Simulation summary

r2SCAN meta-GGA run on Y12Cu6In (Im-3) finished: reflectance (450 nm) = 52 %, reflectance (550 nm) = 54 %, reflectance (633 nm) = 54 %, reflectance (650 nm) = 55 %
r2SCAN meta-GGA run on ordered NiGa₀.₈Al₀.₂ (No. 123) finished: reflectance (450 nm) = 44 %, reflectance (550 nm) = 43 %, reflectance (633 nm) = 36 %, reflectance (650 nm) = 36 %